r²SCAN+rVV10 gives yttrium indium selenide (YIn3Se6) (P2_1/m) a hole mass along the b-axis of 0.72 m0, a m_h* (8° from c*) of 0.97 m0 and an effective mass of holes at 8° to the a-axis of 4.4 m0.

r²SCAN+rVV10 predicts that KLaI4 (P2/m) has a m_h* (5° from a*) of 0.77 m0, a m_h at 5° to [001] of 2.7 m0 and a hole mass along the b-axis of 3.2 m0.